First-principles data

An O atom (bonded to 2 In and 1 Zn; 3.33 Å from the defect) at an O vacancy holding two H (charge +2; as one H on metal and a hydroxyl; the missing O was bonded to 3 In and 1 Zn; nearest metals In at 2.1 Å, In at 2.1 Å, Zn at 2.5 Å, In at 2.6 Å and Zn at 3.2 Å) in amorphous 2:1:3 indium-gallium-zinc oxide was studied in HSE06 on r2SCAN geometries (remark: such values missed their lab check; a learned potential made the glass), where its quadrupole coupling C_Q of ¹⁷O equals 3.37 MHz.
An O atom (bonded to 2 Ga; 2.94 Å from the defect) at an O vacancy (charge 0; the missing O was bonded to 1 In and 2 Ga; nearest metals Ga at 1.3 Å, Ga at 1.4 Å, In at 2.6 Å, Ga at 3.3 Å and In at 3.7 Å) in amorphous oxide of In and Ga in the atomic ratio 1:5 was studied in HSE06 on r2SCAN geometries (remark: such values missed their lab check; a learned potential made the glass), where its quadrupole coupling C_Q of ¹⁷O equals -7.30 MHz.